We ran hybrid DFT (HSE06) on P_Sn in SnIn2Te (I-42d, no. 122) (1 in 8) and found that its calculated energy gap between occupied and unoccupied states is 0.000 eV.
When Se substituting for Ge in zinc-blende SiGe (F-43m) (1 in 27) is calculated with WC, the calculated energy gap between occupied and unoccupied states is 0.000 eV.
We ran hybrid DFT (HSE06) on In_Cd (site 4 of 4) in ZnCd2S2Te (P3m1, no. 156) (6.25% In) and found that its calculated energy gap between occupied and unoccupied states is 0.000 eV.
We ran hybrid DFT (HSE06) on neutral V_S in shandite (Pb2Ni3S2) (28-atom cell) and found that its calculated energy gap between occupied and unoccupied states is 0.000 eV.